First-principles data

Task: estimate the RPBE//rev-vdW-DF2 result for an adlayer of TaCp on Si-terminated TaSi2(10-12) (2.04 nm² cell) (remark: not checked against measurements; the surface itself rearranges).
Answer: integral formation energy per adsorbate at 2.0 nm⁻², Ta(s)/CH4(g)/H2(g) references 5.05 eV, integral formation energy per adsorbate at 2.5 nm⁻², Ta(s)/CH4(g)/H2(g) references 5.16 eV, integral formation energy per adsorbate at 2.9 nm⁻², Ta(s)/CH4(g)/H2(g) references 5.44 eV and integral formation energy per adsorbate at 3.4 nm⁻², Ta(s)/CH4(g)/H2(g) references 5.71 eV

Q: What does scalar-relativistic LDA give for an isolated pair of neutral B and Lu atoms (lowest electronic state found, relative to the separate atoms) (remark: not checked against measurements)?
A: The interatomic potential at 1 Å is 36.53 eV, the interatomic potential at 1.1 Å is 21.52 eV, the interatomic potential at 1.2 Å is 12.72 eV, the interatomic potential at 1.3 Å is 7.462 eV, the interatomic potential at 1.4 Å is 4.163 eV and the interatomic potential at 1.5 Å is 2.012 eV.

Task: estimate the RPBE + defect scattering theory result for off-center O on Si's site in W5Si3 (I4/mcm) (the 8h Si site) (remark: not checked against measurements; spin-orbit coupling would change it; another form has nearly the same energy).
Answer: average residual resistivity per at.% over crystal directions, dilute limit 38.4 μΩ cm per at.%

Task: estimate the CCSD(T)//PBE0-D3(BJ) result for the gas-phase reaction BeEt2 → BeEt + Et (remark: not checked against measurements).
Answer: BDE at 298 K 359.6 kJ/mol

Q: What does RPBE give for B2 LuZn (Pm-3m)?
A: The lattice parameter a is 3.536 Å.
In experiments on LuZn (Pm-3m), a = 3.491 Å (CsCl type, 298 K).

Q: What does HSE06 at r2SCAN's lattice give for the silicon-nitrogen pair (Si(Hf)–N(O)) in monoclinic hafnium dioxide (P2_1/c) (charge -1, at a 4-fold site of O, C1 symmetry, local vibrational mode: the 2nd highest of 2) (remark: its lab check passed, but had no case like this; may lie within the host's longitudinal optical band)?
A: The harmonic frequency is 852 cm⁻¹.

Q: What does optB88-vdW//r2SCAN+rVV10 give for the reaction Et2S → C4H9S* + H* (by C-H scission; Et2S = diethyl sulfide) on clean W(110) surface (1.13 nm² surface unit cell) (remark: r2SCAN+rVV10 missed its lab check on barriers)?
A: The reaction barrier from the adsorbed state is 0.74 eV and the saddle-point energy relative to the isolated reactants is -1.37 eV.

Q: What does B2GP-PLYP-D3(BJ)//ωB97X-D3(BJ) give for the gas-phase dissociative ionization e⁻ + CF3OCF3 → CF3O⁺ (much stretched) + CF3 + 2 e⁻ (parent molecule: bis(trifluoromethyl) ether) (remark: this method's mean absolute error is over its lab check's limit; DFT may falsely share the charge between the ion's pieces)?
A: The 0 K thermochemical limit for the reaction is 17.18 eV.

Q: What does PBEsol (partly with r2SCAN force constants) + Boltzmann transport (3- and 4-phonon and isotope scattering) give for zinc-blende InAs (F-43m) (300 K, relaxation-time approximation) (remark: the host's gap nearly or wholly closes in this functional)?
A: The mean free path below which phonons carry 10% of the heat is 21 nm, the mean free path below which phonons carry 50% of the heat is 340 nm and the mean free path below which phonons carry 90% of the heat is 2600 nm.

Q: What does TASK on r2SCAN geometries give for heavily Ga-doped 4H-SiC (P6_3mc) with 2.78% substitution on the C sublattice (1.3×10²¹ cm⁻³) (uncharged dopants in a regular array, each on a hexagonal site next to 4 silicon atoms, r2SCAN lattice as before doping, 3m symmetry at the dopant, SOC ignored) (remark: not checked against measurements; another form is close in energy, and other methods may prefer it)?
A: The band velocity relative to the undoped band's (corrected for the array's band folding, valence band, at the level that one hole per dopant would reach) is 0.92, the retained spectral weight of the unfolded valence band at the energy corresponding to one hole per dopant is 73 %, the share of the band on Ga (valence band, at the level that one hole per dopant would reach) is 0.7 % and the share of the band on the replaced atom before doping (valence band, at the level that one hole per dopant would reach) is 2.1 %.

Q: What does RPBE at r2SCAN's lattice give for the carbon-carbon pair (C(B)–C(B)) in zinc-blende boron nitride (charge +1, Cs symmetry, atom: the defect's C with the longer distance to its nearest N, with 3 N as neighbours)?
A: The ωE (stiffest axis, all other atoms clamped) is 1007 cm⁻¹.

Q: What does r²SCAN give for substitutional sulfur on the carbon site (S(C)) in 3C-carborundum (F-43m) (in the q = +2 charge state)?
A: The distance of the sulfur atom from its nominal lattice position is 0.00 Å.

Task: estimate the r2SCAN + spin-orbit coupling + Boltzmann transport with a constant mean free path result for Cu2MgLa (P6_3/mmc) (r2SCAN-optimized geometry) (remark: the same calculation in r2SCAN missed its lab check; so anisotropic that a polycrystal's value can lie far from the mean).
Answer: 295 K ordinary Hall coeff. (low field, B along a, − for electrons, + for holes) 2.24 ×10⁻¹⁰ m³/C, ordinary Hall coefficient R0 in the low-field limit (T = 295 K, H ∥ c, negative for electrons) 0.468 ×10⁻¹⁰ m³/C and ordinary Hall effect (OHE) coefficient averaged over orientations at 295 K (weak field, negative for electrons) 1.65 ×10⁻¹⁰ m³/C

Task: estimate the B3LYP-D4/C-PCM result for the first transition state in the aqueous cleavage of the Si-Si bond of SiF-Si under the dimer of a nine-atom cage cut from Si(100) and capped with H (a cluster model of silicon) by HF2⁻ (3 further explicit waters, etchant at 1 mol/L, associative path; at this point: Si-F forms).
Answer: d(Si–Si) for the bond to the leaving group 2.348 Å, imaginary frequency magnitude 91 cm⁻¹, Si-F distance (forming bond) 2.267 Å and angle between the incoming and leaving groups at the reaction center 81 °

Q: What does transition-state theory on HSE06-D3(BJ)//r2SCAN+rVV10 give for the reaction O-H* + Hf(OiPr)4 → O-Hf(OiPr)3* + iPrOH (Hf(OiPr)4 = tetraisopropoxohafnium) on β-Si3N4(0001) with 6.0 × 10¹⁴ cm⁻² OH and 6.0 × 10¹⁴ cm⁻² NH (in-plane cell area 1.50 nm², pressure of the gas 10 Pa) (remark: r2SCAN+rVV10 missed its lab check on sticking probabilities; the slab has a lower form)?
A: The log10 of the site-normalised net rate (s⁻¹) at 150 °C, parallel reactions not considered is 4.1, the log10 of the site-normalised net rate (s⁻¹) at 250 °C, parallel reactions not considered is 4.1, the log10 of the site-normalised net rate (s⁻¹) at 350 °C, parallel reactions not considered is 4.0 and the log10 of the site-normalised net rate (s⁻¹) at 450 °C, parallel reactions not considered is 3.6.

Q: What does PW6B95-D3(BJ)//ωB97X-D3(BJ) give for the product complex of the gas-phase abstraction MoF5 + SiH3 → MoF4 + SiH3F (triplet) (remark: not checked against measurements)?
A: The enthalpy relative to the separated reactants at 298 K is -284.7 kJ/mol.

Task: estimate the r2SCAN+rVV10 result for wurtzite GaN with Ca on 16.7% of the cation sites and Zr on 16.7% of the cation sites (stress-free, one quasi-random Ga32Ca8Zr8N48 cell).
Answer: N effective coordination number 3.6 and mean bond distance of N to its bonded neighbours 1.998 Å

Q: What does binary-encounter-Bethe (BEB) theory on Hartree-Fock orbitals with an ωB97M-V threshold give for gaseous InF3(CO) (name: carbonyltrifluoroindium) (remark: not checked against measurements)?
A: The Maxwellian-averaged ionization rate coefficient at an electron temperature of 2 eV is 2.2e-17 m³/s, the Maxwellian-averaged ionization rate coefficient at an electron temperature of 3 eV is 3.5e-16 m³/s, the Maxwellian-averaged ionization rate coefficient at an electron temperature of 5 eV is 4.1e-15 m³/s and the Maxwellian-averaged ionization rate coefficient at an electron temperature of 10 eV is 3.4e-14 m³/s.

Task: estimate the PBE0-D3(BJ)//ωB97X-D3(BJ) result for the gas-phase protolysis BCl3 + N2H4 → BCl2NHNH2 + HCl.
Answer: enthalpy change from reactants to products at 298 K -61.9 kJ/mol

Q: What does r2SCAN on HSE06 geometries give for substitutional zinc on the gallium site (Zn(Ga)) in monoclinic gallia (charge +1, spin 1, on the Ga site with 4 O at a mean 1.84 Å, about Cs symmetry, nucleus: Ga with 4 O at 1.82 to 1.87 Å, 3.23 Å from the atom with the most spin)?
A: The ⁶⁹Ga quadrupole coupling constant is -22.2 MHz and the net unpaired spin inside the atomic Voronoi polyhedron is -0.005 electrons.

Task: estimate the HSE06 on r2SCAN+rVV10 geometries result for Hf0.5Zr0.5O2 (polar orthorhombic Pca2₁) doped with Fe on 6.25% of the cation sublattice and charge-balanced by vacancies on 1.56% of O sites (zero stress, single Hf15Zr15Fe2O63 SQS, lowest-energy unconstrained switching path found, 32 f.u. reversed) (remark: not checked against measurements).
Answer: polarization switching barrier 36.0 meV per formula unit

Task: estimate the RPBE//rev-vdW-DF2 result for CHCHCCH* → CHCCHC* + H* on Cu(111).
Answer: forward activation barrier from the adsorbed reactant 1.76 eV

Task: estimate the optB88-vdW//rev-vdW-DF2 result for the (10-11) surface plane of pentatitanium trisilicide (P6_3/mcm) (outer planes as cut: Ti2/Si/Ti/TiSi at depths of 0.0/0.6/0.7/1.0 Å) (remark: not checked against measurements).
Answer: surface formation energy (at mid-range chemical potentials) 2.29 J m⁻²

Q: What does harmonic transition-state theory on r2SCAN+rVV10//rev-vdW-DF2 give for the reaction CCCC* → CCC* + C* on Si-terminated tetragonal MoSi2(112) (remark: the same calculation in rev-vdW-DF2 missed its lab check on barriers)?
A: The log₁₀ of the forward rate constant kf (s⁻¹) at 200 °C is -4.4, the log₁₀ of the forward rate constant kf (s⁻¹) at 300 °C is -1.2 and the log₁₀ of the forward rate constant kf (s⁻¹) at 400 °C is 1.1.